{"compound": "H-free amorphous silicon oxycarbide with 9 at.% C (Si42C10O64 model)", "system": "one NO molecule, at one cell's bottleneck, in a ring of 8 Si, 1 C and 7 O atoms, centred 2.29 Å from the nearest atom of the undisturbed glass, closest contact O to O 2.50 Å, at the transition state", "method": "r2SCAN+rVV10", "remark": "the glass is a bond-switching model; the search can miss sites where the gas takes an electron or reacts; the barrier is only a lower bound for its path", "Bader charge of the molecule [e]": -0.02, "share of the free molecule's spin that stays on it": 0.96, "bond length in the molecule [Å]": 1.163, "largest displacement of an atom of the glass [Å]": 0.26, "strain energy of the glass [eV]": 0.19}
{"compound": "glassy GeSe2", "system": "one CH4 molecule, guest stationary in the most stable position of one cell, its centre 3.61 Å from the nearest atom of the empty glass, nearest guest–host pair H–Se at 3.09 Å", "method": "r2SCAN+rVV10", "remark": "a learned potential made the glass", "Bader charge of the molecule [e]": -0.04, "longest bond length in the molecule [Å]": 1.093, "largest displacement of an atom of the glass [Å]": 0.09, "strain energy of the glass [eV]": 0.00}
{"compound": "glassy GeS2", "system": "one NH3 molecule, at one cell's bottleneck, in a ring of 9 Ge and 9 S atoms, centred 2.21 Å from the nearest atom of the undisturbed glass, closest contact N to Ge 2.17 Å, at the transition state", "method": "r2SCAN+rVV10", "remark": "a learned potential made the glass; a lower path may be missing; the top is approximate, as no saddle converged", "Bader charge of the molecule [e]": 0.13, "longest bond length in the molecule [Å]": 1.025, "largest displacement of an atom of the glass [Å]": 0.89, "strain energy of the glass [eV]": 0.94}